Computed values

Calculations on Rh4CuZnGa2 (I4mm) with vdW-DF-C09 (remark: doubtful: it includes the strain energy of another functional's geometry) yield an energy relative to the P4/mmm order with 100% unlike pairs of 17.55 meV/atom.

Calculations on MgRh4ZnGa2 (P4/mmm) (P4/mmm order with 67% unlike pairs) with SOGGA (remark: doubtful: it includes the strain energy of another functional's geometry) yield an energy relative to the P4/mmm order with 100% unlike pairs of 13.34 meV/atom.